compound; space group; case; functional; remark; result
monoclinic Nb7Ta2; C2/m; Hf substitutional on Nb (Hf_Nb) (site 1 of 4), 1/28 substitution; PBEsol; -; density of states within about 0.4 eV of the Fermi level 1.362 states/eV per atom
stannite-type CdCu2GeTe4; -; Sn substitutional on Te (Sn_Te), 1/16 substitution; r2SCAN; doubtful; substitution energy 1.37 eV